{"formula": "gaseous SiH2(nPr)⁻", "case": "singlet, anion of: dihydrido(propyl)silicon", "xc": "ωB97X-D3(BJ)", "Si–H interatomic distance (central atom to ligand) [Å]": 1.546, "Si–C interatomic distance (central atom to ligand) [Å]": 1.956, "bond angle ∠(C–Si–H) [deg]": 97, "θ_H-Si-H [deg]": 95}
{"formula": "first transition state in the aqueous cleavage of the Si-H bond of Si(OSiH3)3-H (a cluster model of silicon's native oxide) by H2F3⁻", "case": "3 further explicit waters, etchant at 1 mol/L, associative path; at this point: Si-F forms and 2 H transfers", "xc": "B3LYP-D4/C-PCM", "Si–H distance to the leaving group [Å]": 1.459, "absolute value of the imaginary frequency [cm-1]": 595, "Si-F distance (forming bond) [Å]": 2.523, "angle between the forming bond and the leaving-group bond [deg]": 72}